Computed values

When LiP2 (C2/m) (temperature: 300) is calculated with Boltzmann equation in PET-MAD, on a structure that the potential relaxed and DFT didn't, the average lattice thermal conductivity at 300 K from the Boltzmann transport equation with a machine-learned potential is 6.15 W/m·K, the highest principal lattice thermal conductivity at 300 K from the Peierls–Boltzmann equation with a machine-learned force field is 11.15 W/m·K, the κL along the lowest-κ direction at 300 K (MLIP, BTE) is 3.21 W/m·K, the ratio of maximum to minimum directional lattice thermal conductivity at 300 K from the Boltzmann transport equation with a machine learning interatomic potential is 3.48, the isotopically pure mean κL at 300 K (MLIP, BTE) is 6.18 W/m·K and the avg. phonon linewidth/frequency (300 K, BTE, ML potential) is 3.2 %.
We ran r2SCAN meta-GGA on V2O5 (Pna21) and found that its net spin moment is 0.00 μB/atom.
When ScCoB2 (Pnma) is calculated with r2SCAN meta-GGA, the mean linear thermal expansion coefficient at 300 K within the full quasi-harmonic approximation (r2SCAN) is 7.3 ×10⁻⁶ K⁻¹ and the fraction of the positive contribution to thermal expansion canceled by modes with negative Grüneisen parameters at 300 K (r2SCAN) is 0.0 %.
When Ca2SnS4 (Cmmm) is calculated with r²SCAN+rVV10, the calculated density is 3.12 g/cm³, the energy relative to the most stable decomposition products is 31 meV per atom and the cohesion energy is 4.50 eV/atom. Measurements on Ca2SnS4 (orthorhombic, Pnma) find a density of 2.9256 g/cm³ (calculated from X-ray cell).
When CsAu (Fm-3m) is calculated with HSE06 hybrid DFT, the calculated energy gap is 2.64 eV. As measured, CsAu (CsCl type, Pm-3m) has an optical gap of 2.6 eV (298 K).
We ran rev-vdW-DF2 on KAs4O6I (P6/mmm) and found that its calculated density is 4.17 g/cm³ and its energy relative to the most stable decomposition products is -42 meV per atom.
We ran DD-RSH-CAM with spin-orbit coupling on Cs2TeSeS (Cc) and found that its calculated Eg^dir − Eg (DD-RSH-CAM) is 0.02 eV.
We ran r²SCAN+rVV10 on Ca3TlN (P63/mmc) and found that its mean atomic volume is 25.2 A^3/atom.